Simulation summary

compound, system, functional, remark, result
a free-standing (11-20) film of 10 cation layers cut from wurtzite (P63mc) AlN, with 4 H2O taken up on each face per 27 Å² cell, r2SCAN+rVV10, not checked against measurements; some molecules are loosely bound and turn easily; sensitive to the arrangement of H; the k-mesh can miss a band edge, "electron affinity (EA) based on the bulk conduction band edge, averaged over the top and bottom surfaces 1.06 eV"
NiCp(NO) adsorbed on Al/Ni-terminated NiAl(110) precovered with 22.4 Ni per nm², 0.94 nm² cell, rev-vdW-DF2, "this method missed its lab check on clean surfaces; the surface itself rearranges; the layer rearranges into a higher form than its reference, and a lower one may exist; an adsorbed state may be short-lived", Ead (negative = bound) -3.51 eV
Sn diffusion along the coincidence interface of Cu(111) with Al-terminated α-Al2O3(0001), "matched at 13:4 surface cells, rotated by 13.9°, Al2O3 strained by -4.2% and -4.2%", PBEsol, "the same calculation in r2SCAN missed its lab check; an idealized interface; metastable, as the host can rebuild around the defect; the cell's two interfaces act on each other across the thin layer", segregation energy relative to the most stable site in bulk Cu (negative = favourable) -1.00 eV
"TiO2(101) (anatase, clean surface)", "Cl atom (bonded to Al, and to Ti of the surface) of intact adsorbed AlMe2Cl, adsorbed at a surface density of 0.86 × 10¹⁴ per cm²", HSE06 ΔSCF on r2SCAN+rVV10 geometries, not checked against measurements, ΔBE Cl 2p3/2 vs. gaseous AlMe2Cl reference (Cl bonded to Al) -1.29 eV